Computed values

## V2TaNbO8 (#71)
DFT (PBEsol) results
electronic DOS in a window of about ±0.4 eV centered on the Fermi energy: 0.524 states/eV per atom
spin polarization near the Fermi level: 81.42 %
G_Hill: 97.61 GPa
VRH-averaged elastic modulus E: 256.1 GPa
largest atomic spin magnetic moment: 1.368 Bohr magnetons
νH: 0.312

## Ti2Ge (#139)
r2SCAN+SOC results
electronic DOS in a window of about ±0.4 eV centered on the Fermi energy: 0.925 states/eV per atom